DFT results

| Formula | Space group | Case | Theory | Remark | Result |
|---|---|---|---|---|---|
| α-cristobalite SiO2(101) with 2.4 OSiMe3 and 2.4 OH per nm² | - | F atom (bonded to Si of the surface) of reacted NF3 (split into CH3F2N (with CH3 from the slab, with no bond to the surface) and F (on Si)), coverage 0.61 per nm² | HSE06 ΔSCF on r2SCAN+rVV10 geometries | its lab check passed, but had no case like this; one of several forms of this termination; other products may be lower | core-level F 1s binding energy (from the vacuum level of the adsorbate-free surface, calibrated to one measured line) 690.92 eV |
| an isolated pair of neutral Ni and Cu atoms | - | lowest electronic state found | scalar-relativistic r2SCAN | - | highest occupied orbital energy (0.25 Å apart) -5.91 eV; highest occupied orbital energy (0.3 Å apart) -4.52 eV; highest occupied orbital energy (0.35 Å apart) -5.36 eV; highest occupied orbital energy (0.4 Å apart) -6.20 eV; highest occupied orbital energy (0.45 Å apart) -6.50 eV; highest occupied orbital energy (0.5 Å apart) -6.65 eV |
| HfSi2 | Cmcm, no. 63 | 0.2 at% Si above stoichiometry | PBEsol + dilute-defect thermodynamics | the same calculation in r2SCAN missed its lab check on diffusion in compounds; a lower path may exist | effective activation energy at 300 °C of diffusion by the Hf vacancy, formation plus migration (along c) 5.46 eV; effective activation energy at 300 °C of diffusion by the Si antisite-vacancy pair, formation plus migration (along c) 4.19 eV; effective activation energy at 300 °C of diffusion by the divacancy, formation plus migration (along c) 3.67 eV; effective activation energy at 300 °C of diffusion by the Hf interstitial, formation plus migration (along c) 8.14 eV |
| N on O's site in amorphous In-Zn oxide (In:Zn = 1:5) | - | at an O site originally bonded to Zn at 1.95 Å, Zn at 1.96 Å, Zn at 1.96 Å, Zn at 2.01 Å | HISS | a learned potential made the glass; not checked against measurements, and a related check on crystals missed; a single hole may be bound too weakly; one site in one model | transition level below conduction band (+1/0) 0.91 eV; transition level below conduction band (0/-1) 1.26 eV; transition level above valence band (+1/0) 1.95 eV; transition level above valence band (0/-1) 1.60 eV |
| protolytic elimination of HBr from MoO2Br2 + N2H4 to form MoO2(NH2NH)Br in the gas phase | - | - | PBE0-D3(BJ)//ωB97X-D3(BJ) | the same calculation in ωB97M-V missed its lab check on transition metals' reaction enthalpies | reaction enthalpy at 298 K 19.2 kJ/mol |
| Al on Hf's site in a stack of monoclinic HfO2(010) between Mo(110) electrodes | - | 2.9 Å from the electrode's outer plane at interface 1, at a site bonded to 1 Mo + 5 O, 9.4×10¹³ per cm² | LAK | one site in one model; includes another atom's leaving its site | number of Bader electrons that the electrode gains from the defect -0.50; Bader charge of the Al atom 2.59 e |
| clean molybdenum (110) surface | - | MoOCl4 adsorbed on a full inhibitor layer of 3-hexyne (bound by hexyne → C6H9* + ½ H2; 3.3 per nm²), 1.54 nm² slab cell, gas phase at 10 Pa | transition-state theory on rev-vdW-DF2//r2SCAN+rVV10 | not checked against measurements; the adsorbed precursor is ionized, so this holds only at about one per cell; with estimated vibrations | log10 of the equilibrium fractional coverage by the intact molecule, ignoring reactions (400 °C) -1.8 |
| clean RuAl(110) | - | C atom (bonded to H, 2 C and Ru, and to Ru of the surface) of intact adsorbed Ru(EtCp)2, at a coverage of 1.00/nm² | r2SCAN on r2SCAN+rVV10 geometries | partly dissociated, with a bond stretched by over 18%; at best metastable, as a reacted form is lower | Bader charge of C (ground state) -0.23 e; Bader charge of C (with the core hole, counting its charge) -1.19 e; adsorbate's gain of Bader electrons with the core hole (which overstates the charge transfer) 0.83 |